Computed values

With r2SCAN, we obtain for 4H-SiC (P63mc) with Bi on 2.78% of the Si sites (1.3×10²¹ cm⁻³) (periodic array of neutral dopants, site beside 4 C (quasi-cubic), at the undoped r2SCAN lattice, site symmetry 3m, no spin-orbit coupling) (remark: not checked against measurements; another form is close in energy, and other methods may prefer it; its carriers are neither clearly free nor bound) a doping-induced energy shift of the bottom level of the split CB edge manifold of -0.270 eV, a spectral weight (split conduction band edge, lowest level) of 49 %, an energy of the second-lowest split conduction-band-edge level in the doped crystal relative to the undoped edge of 0.000 eV and a CB-edge spectral weight in the 2nd-lowest split level of 41 %.